First-principles data

[DFT-r2SCAN] As2Ga3N in P3m1, (10-10)-plane biaxial strain: -1.2% (remark: without LO-TO splitting): top zone-centre optical mode = 591 cm-1
[PET-MAD-S 1.6 (machine-learned potential)] BiSc2Se in R-3m (remark: without LO-TO splitting): top zone-centre optical mode = 213 cm-1